Computed values

cubic GaMo$_4$Se$_4$S$_4$ (F$\bar{4}$3m) / r2SCAN / min. optical phonon freq. 115 cm-1
monoclinic CaBeAsP (P2$_1$/m), wavelength: 248 / HSE06 with independent particles, at long wavelengths / independent-particle refractive index n(λ → ∞) from the HSE06 band structure 3.07 / static birefringence Δn (HSE06, IPA) 0.250
trigonal Ga$_6$N$_5$ (P3m1) / r2SCAN / ΔE$_f$ -0.5 eV/atom
triclinic Na$_2$HgCd$_3$Te$_5$ (P$\bar{1}$) / r2SCAN / net magnetic moment μ 0.0 μB/atom
cubic Mg$_3$GeN (Pm$\bar{3}$m) / r2SCAN / ratio of the two largest principal plasma energies (smaller/larger) 1 / flat-surface solar absorptance 49 % / visible light transmittance of a film 200 nm thick 3 % / −Re(ε)/Im(ε) at a wavelength of 555 nm 0.00 / reflectance at 555 nm 14 % / reflectivity difference ΔR between polarisations at λ = 555 nm 0 points
orthorhombic ScHf$_2$Ir$_2$PtBiSb$_2$ (Imm2), gap: HSE06 / r2SCAN with the gap of HSE06, with independent particles / thickness for OD 3 at 193 nm 40 nm / n (film, λ = 193 nm) 2.27 / k (film, λ = 193 nm) 2.61
orthorhombic TlGaTeS (Fmmm) / r2SCAN / volume 28 A^3/atom
cubic NiCuBe$_2$ (Fm$\bar{3}$m) / r2SCAN / intrinsic resistivity at 300 K 5 micro-ohm cm
monoclinic BaLaMoTcO$_6$ (Pc) / r2SCAN+U / crystal density 7.05 g/cm³ / ΔE vs. competing phases 25 meV per atom
monoclinic NaMoF$_4$ (P2$_1$/c) / r2SCAN / ΔE$_f$ -2.7 eV/atom
triclinic ordered HgAs$_{0.75}$P$_{1.25}$ (P1) / AMSET without the carriers' screening of phonons (r2SCAN's bands fitted to HSE06's, with spin-orbit coupling) / relative contribution of polar optical phonons to hole scattering in the pure crystal at 600 K 94 % / best-to-worst-axis S²σ ratio at 600 K from AMSET, at the hole concentration that maximises the best-axis S²σ 1.2 / AMSET best-axis power factor S²σ at optimal hole doping at 600 K 17.0 μW/(cm K²) / electrical conductivity σ computed with AMSET for 10¹⁹ cm⁻³ hole doping at 600 K 61 S/cm / hole mobility at p = 10¹⁹ cm⁻³ and 600 K (AMSET) 38 cm2/V·s
orthorhombic YThO$_2$N (Ibca) / r2SCAN / net magnetic moment μ 0.0 μB/atom
PbSn3O8 (C222), bands: hse06, direction: fastest, kelvin: 300, field: 300, length: 50 / ensemble Monte Carlo (on r2SCAN's valleys corrected by HSE06) / peak electron drift velocity 2.63 10⁷ cm/s / field strength at which the electron drift velocity rises to 90% of its maximum 210 kV/cm / v$_{drift}$ (electrons, F = 300 kV/cm) 2.63 10⁷ cm/s / ensemble-averaged electron energy at a field strength of 300 kV/cm 0.478 eV / average electron transit velocity for the first 50 nm traveled in a 300 kV/cm field 2.69 10⁷ cm/s / Monte Carlo electron mobility along the field 410 cm2/V·s
orthorhombic MnGe$_3$O$_8$ (Cmmm) / HSE06 / calculated minimum direct energy gap 3.27 eV / calculated band gap including spin-orbit coupling 3.09 eV
Cu2ZnSnSe2S2 (Fmm2) / Boltzmann equation in r2SCAN / wave-like tunneling fraction of the lattice thermal conductivity at 300 K calculated with r2SCAN 2.00 % / ratio of maximum to minimum directional lattice thermal conductivity at 300 K from the Boltzmann transport equation with the r2SCAN functional 1.33 / smallest principal value of the lattice thermal conductivity tensor at 300 K from the Boltzmann transport equation with r²SCAN 6.14 W m-1 K-1 / mode-averaged phonon linewidth normalized by frequency at 300 K with the r2SCAN meta-GGA 2.4 % / κ$_l$,avg (300 K, phonon BTE, r2SCAN) 7.20 W m-1 K-1
ScIr3B (Pbam) / Meep, on r2SCAN / wire-grid polarisation extinction ratio for 365 nm light 36.9 dB / transmittance of the wire-grid polariser at a wavelength of 365 nm 65 %
SrWO4 (P21/c) / r2SCAN+U / ΔE$_f$ -2.8 eV/atom [observed: SrWO4 (I41/a): formation enthalpy -393 kcal/mol (298 K)]
cubic Ir$_8$Si$_5$ (Pm$\bar{3}$m) / r2SCAN / crystal density 15.18 g/cm³ / cohesion energy 6.81 eV/atom / electronic density of states at the Fermi level N(E$_F$) 0.281 per eV per atom
tetragonal AgCuMgAlSe$_4$ (I$\bar{4}$), wavelength: 1064, thickness: 10 / r2SCAN+rVV10 / a* value -1 / CIE 1976 colour parameter b* -7 / CIELAB chroma C*$_{ab}$ 7 / flat-surface solar absorptance 77 % / visible light transmittance of a film 10 nm thick 88 % / hyperbolic bandwidth 0.00 eV
hexagonal InAl$_{11}$O$_{17}$ (P6$_3$/mmc) / r2SCAN / ΔE$_f$ -3.2 eV/atom
tetragonal NiMn$_4$O$_5$ (I4/m) / r2SCAN+U / maximum local magnetic moment 4.22 μ_B / net magnetization 0.00 T / magnetic energy difference ΔE = E$_{other}$ − E$_{FM}$ (lowest-energy other order) -76 meV per magnetic atom
(211) cubic ScNi surface (Pm$\bar{3}$m), NM calculation / r2SCAN / WF 3.3 eV
Si7P8 (C2/m) / HSE06 / ΔE$_f$ -0.1 eV/atom
trigonal LaTiSbO$_6$ (P312) / r2SCAN / bulk modulus B$_0$ 145 GPa